First-principles data

formula, space group, functional, incompressibility K [GPa]
CaBi(BF4)F6, P21/c, r2SCAN meta-GGA, 29.5
Y2Sc6O, "I4/mmm, no. 139", r2SCAN meta-GGA, 53.4
La5Pt2In, "I4/mcm, no. 140", r2SCAN meta-GGA, 48.1
Sr21In8Pb7, Fm-3m, r2SCAN meta-GGA, 29.4
Zr5TiPd4, "P4/mmm, no. 123", r2SCAN meta-GGA, 129
Ca3In2P4, "Pnnm, no. 58", r2SCAN meta-GGA, 53.0
Ba2Mg, "P4/mmm, no. 123", r2SCAN meta-GGA, 11.8
V12Pt3Al, "Pmmm, no. 47", r2SCAN meta-GGA, 200